{"formula": "gaseous EtPO3H2", "case": "name: ethylphosphonic acid", "xc": "r²SCAN-D4//ωB97X-D3(BJ)", "remark": "this method's mean absolute error is over its lab check's limit", "ionisation energy (vertical) [eV]": 10.39}
{"formula": "hexagonal VN", "sg": "P6̄m2", "case": "Cuᵢ", "xc": "RPBE on r²SCAN geometries", "remark": "not checked against measurements", "solution energy of Cu relative to bulk Cu [eV]": 8.43}
{"formula": "N vacancy close to the Si(111)/Si₃N₄ interface", "case": "distance to interface 2 = 2.2 Å, in a-Si₃N₄, Si coordination number 3", "xc": "HISS", "remark": "one site in one model; a metastable level in HSE06; the same calculation in HSE06 missed its lab check", "+1/0 CTL with respect to the VBM of Si [eV]": 1.25}
{"formula": "tetragonal TiPbO₃", "case": "Mgᵢ", "xc": "HSE06", "remark": "a lower state may be missing; this method missed its lab check on levels", "E_ZPL (hole capture, initial charge +1) [eV]": 2.66, "dFC (hole capture, initial charge state +1) [eV]": 0.88, "average vibrational quantum for hole capture by a center of charge +1 [meV]": 81, "HR factor S, lower limit (h⁺ capture, charge state +1)": 10.8, "classical energy barrier for hole capture by multiphonon emission at charge +1 [eV]": 0.91, "Eem (radiative h⁺ capture, initial charge +1) [eV]": 1.78}
{"formula": "gas-phase ion-pair formation e⁻ + AlCl3(thf) → AlCl3⁻ + THF⁺ + e⁻", "case": "thf: tetrahydrofuran", "xc": "PBE0-D3(BJ)//ωB97X-D3(BJ)", "remark": "not checked against measurements", "0 K thermochemical limit for the reaction [eV]": 9.16}
{"formula": "the gas-phase reaction CrO2Cl2 → CrO2Cl + Cl", "xc": "a collision-limit estimate on CCSD(T)//PBE0-D3(BJ)", "remark": "not checked against measurements; the program warned about an electronic state; a large T1 diagnostic", "maximum possible log10 k∞ at 200 °C, k∞ in s⁻¹": -14.6, "maximum possible log10 k∞ at 300 °C, k∞ in s⁻¹": -9.0, "maximum possible log10 k∞ at 400 °C, k∞ in s⁻¹": -5.1}
{"formula": "GaAs", "sg": "F-43m", "case": "under a constant hydrostatic tension of 2 GPa, in tension along [100], other stresses relaxed, stress and strain counted from the hydrostatic state", "xc": "r²SCAN", "transverse strain perpendicular to the loading direction and to [010] at 15% tensile strain [%]": -2.7, "transverse strain perpendicular to the loading direction and to [010] at 17.5% tensile strain [%]": -2.9, "transverse strain perpendicular to the loading direction and to [010] at 20% tensile strain [%]": -3.1, "transverse strain perpendicular to the loading direction and to [010] at 22.5% tensile strain [%]": -3.3, "transverse strain perpendicular to the loading direction and to [010] at 25% tensile strain [%]": -3.4, "transverse strain perpendicular to the loading direction and to [010] at 27.5% tensile strain [%]": -3.7}
{"formula": "the reactant complex of the gas-phase reaction CH3C(O)OH + Si(OH)3(Si(OH)3) → SiH(OH)3 + Si(OH)3(OC(O)(CH3))", "case": "singlet; second reactant: a molecular model of an oxygen vacancy, which is an Si-Si bond; surface modeled: silica", "xc": "PBE0-D3(BJ)//ωB97X-D3(BJ)", "remark": "not checked against measurements", "ΔH(298 K) relative to separated reactants [kJ mol⁻¹]": -54.9}
{"formula": "dimerized Si(100)-(2×1) surface saturated with one H atom per dimer atom", "case": "reaction Si-H* + Ru(dmbd)(CO)3 → Si-Ru(CO)3(dmbd·H)* (Ru(dmbd)(CO)3 = tricarbonyl(2,3-dimethylbutadiene)ruthenium), 1.18 nm² surface unit cell, gas-phase pressure of 10 Pa", "xc": "transition-state theory on HSE06-D3(BJ)//r²SCAN+rVV10", "remark": "r2SCAN+rVV10 missed its lab check on sticking probabilities; the saddle may be that of another motion", "Arrhenius activation energy at 250 °C, relative to the adsorbed state [eV]": 1.41, "log10 of the forward rate constant from the adsorbed state (s⁻¹) at 250 °C": -1.1, "log10 of the reverse rate constant in s⁻¹ at 250 °C": 0.4, "log10 of the forward turnover frequency in s⁻¹ at 250 °C, neglecting the reverse reaction": -9.4}
{"formula": "loss of one Cl atom from adsorbed SiClCH₃ to the Ni/Si-terminated NiSi(111) surface, leaving SiCH₃* and Cl*", "xc": "RPBE//rev-vdW-DF2", "activation energy from the adsorbed reactant [eV]": 0.45}
{"formula": "Na–Bi pair (neutral atoms, isolated)", "case": "state: lowest found, energy reference: free atoms", "xc": "scalar-relativistic Hartree-Fock", "remark": "not checked against measurements", "V(r = 0.6 Å) [eV]": 789.4, "V(r = 0.7 Å) [eV]": 475.4, "V(r = 0.8 Å) [eV]": 301.8}
{"formula": "amorphous Ga2O3", "case": "Ga atom (bonded to 4 O and 1 H; to 6 O without the defect; 1.90 Å from the defect) at an O vacancy holding one H (charge -1; as H on metal; the missing O was bonded to 4 Ga; nearest metals Ga at 1.2 Å, Ga at 1.5 Å, Ga at 3.2 Å, Ga at 3.4 Å and Ga at 3.4 Å)", "xc": "r²SCAN", "remark": "not checked against measurements; a learned potential made the glass; metals trap two of the electrons, and in HSE06 such forms are almost never as stable as charge +1; without the cell's charged background, about 0.2 eV higher per unit of positive charge; with the core hole its sign may differ", "initial-state ΔBE(Ga 1s) vs. the Ga mean in the defect-free film [eV]": 0.31, "initial-state gallium 1s core-electron binding energy minus that of the same atom without the defect [eV]": 0.28}
{"formula": "bare (100)-oriented Si₀.₅Ge₀.₅ surface reconstructed into a p(2×2) pattern of tilted dimers", "case": "reaction PCl3 → PCl2* + Cl*, 1.22 nm² surface unit cell, gas-phase pressure of 10 Pa", "xc": "transition-state theory on optB88-vdW//r²SCAN+rVV10", "remark": "r2SCAN+rVV10 missed its lab check on sticking probabilities; an upper limit; no saddle was found; one random arrangement of the alloy", "log10 of the reactive sticking coefficient at 250 °C": 0.0}
{"formula": "gas-phase dissociation Ni(dmap) → Ni + dmap", "case": "dmap: 1-dimethylamino-2-propoxo", "xc": "r²SCAN-D4//ωB97X-D3(BJ)", "remark": "not checked against measurements; the double hybrid and the other functionals disagree; an electronic state is unsure", "0 K bond dissociation energy [eV]": 3.55}
{"formula": "pre-reactive complex for gas-phase ligand exchange between WCl₆ and AlH₃ to form WHCl₅ and AlH₂Cl", "case": "singlet spin state", "xc": "ωB97M-V//ωB97X-D3(BJ)", "remark": "not checked against measurements", "ΔH(298 K) relative to separated reactants [kJ mol⁻¹]": -29.6}
{"formula": "zinc-blende ZnS", "case": "V_S, energetically preferred configuration in each charge state", "xc": "r²SCAN", "remark": "not checked against measurements", "relaxation volume in charge state 0 [Å3]": -19.6, "dE_f/dε for biaxial strain in the (001) plane, tension positive, q = 0 [meV/%]": 77, "minimum ∂E_form/∂ε over orientations, uniaxial tension along [110] with lateral relaxation, charge state 0 [meV/%]": 18, "rate of change of the formation energy with uniaxial-stress tensile strain along [110], q = 0, highest value over orientations [meV/%]": 61}
{"formula": "*Mo(NH)(CO)₄ → *Mo(CO)₄ + *NH on β-Mo₂N(001) (Mo/N-terminated)", "xc": "rev-vdW-DF2", "remark": "this method missed its lab check", "activation energy from the adsorbed reactant [eV]": 0.60}
{"formula": "gas-phase reaction MoOCl4 + SiF(OSiH3)3 → MoOCl3F + SiCl(OSiH3)3", "case": "second reactant: a molecular model of a fluoride; surface modeled: silica", "xc": "ωB97X-D3(BJ)", "internuclear separation of the reacting Mo–Cl bond in the first reactant [angstrom]": 2.27, "MBO of the reacting Mo–Cl bond in reactant 1": 1.09, "Hirshfeld atomic charge on molybdenum in reactant 1 [e]": 0.82, "length of the reacting Si–F bond in the second reactant [angstrom]": 1.58, "Mayer bond order in reactant 2 of the Si–F bond involved in the reaction": 1.22, "partial atomic charge (Hirshfeld) on the reacting silicon of the second reactant [e]": 0.63}
{"formula": "gas-phase reaction AlH2(OiPr) → AlH2(OH) + propene", "xc": "transition-state theory on ωB97M-V//PBE0-D3(BJ)", "remark": "not checked against measurements", "log10 of the high-pressure-limit unimolecular rate constant k∞ in s⁻¹ at 200 °C": -15.0, "log10 of the high-pressure-limit unimolecular rate constant k∞ in s⁻¹ at 300 °C": -9.9, "log10 of the high-pressure-limit unimolecular rate constant k∞ in s⁻¹ at 400 °C": -6.4}
{"formula": "bare Ir(111)", "case": "butanethiol adsorbed, 1.02 nm² cell, gas at 10 Pa", "xc": "transition-state theory on r²SCAN+rVV10", "log10 of the equilibrium fractional coverage by the intact molecule at 250 °C, ignoring reactions": 0.0}
{"formula": "aqueous equilibrium [Zr(OH)2(H2O)6]²⁺ + Cl⁻ + H⁺ ⇌ [ZrCl(OH)(H2O)6]²⁺ + H2O", "xc": "ωB97M-V/SMD//B3LYP-D4 with no outer waters and a literature proton hydration energy", "remark": "not checked against measurements, and ωB97M-V/SMD's mean absolute error on binding constants is 8.1 log units", "log Keq at 25 °C": 4.4, "standard Gibbs energy of reaction (ΔrG°) at 25 °C [kJ mol⁻¹]": -25.2}
{"formula": "Ti at the (213̄1) twin boundary in hcp Ru", "case": "areal solute density 1/0.93 nm⁻²", "xc": "RPBE", "remark": "the same calculation in r2SCAN missed its lab check", "lowest segregation energy, referenced to a substitutional site in bulk Ru (negative values favour segregation) [eV]": -0.48}
{"formula": "perovskite SrTiO₃ with 1 Bi and 1 Na both substituting for Sr per 4 formula units", "case": "most stable configuration found, fully relaxed, Pm symmetry, pseudocubic a ≤ b ≤ c, clamped single-domain values at 0 K", "xc": "LDA", "remark": "the same calculation in r2SCAN+rVV10 missed its lab check; the cell is polar, so this may be a frozen ferroelectric's response; omits the quantum motion that keeps real SrTiO3 non-polar", "average static permittivity ⟨εs⟩": 91.7, "a-axis static dielectric constant": 95.1, "total (electronic + ionic) dielectric constant along b": 125, "c-axis static dielectric constant": 55.0}
{"formula": "process GaFBr(g) + e⁻ → GaF(g) + Br⁺(g) + 2e⁻", "xc": "CCSD(T)//ωB97X-D3(BJ)", "remark": "not checked against measurements", "0 K thermochemical limit for the reaction [eV]": 12.93}